DFT results

With transition-state theory on rev-vdW-DF2//r2SCAN+rVV10 (no better than guessing on published processes), we obtain for the initial uptake of bis(acetylacetonato)dioxomolybdenum after the inhibitor (dimethylamino)trimethylsilane (100 Pa; a layer with a one-molecule gap in each cell wherever it stays) on bare Mo(110) versus amorphous Si3N4 with surface densities of 4.3 nm⁻² NH2 and 4.3 nm⁻² NH (precursor at 10 Pa) (remark: this method missed its lab check on sticking probabilities; first steps on ideal surfaces, not a film's selectivity; one patch of a glass that a learned potential made; the slab has a lower form; this approach missed its lab check on selectivity; uptake on Mo(110) may be too high; uptake on Si3N4 may be too low) a log10 of the ratio of the uptake rate on Mo(110) to that on Si3N4 at 150 °C of 3.0, a log10 of the ratio of the uptake rate on Mo(110) to that on Si3N4 at 250 °C of 3.8 and a log10 of the ratio of the uptake rate on Mo(110) to that on Si3N4 at 350 °C of 4.2.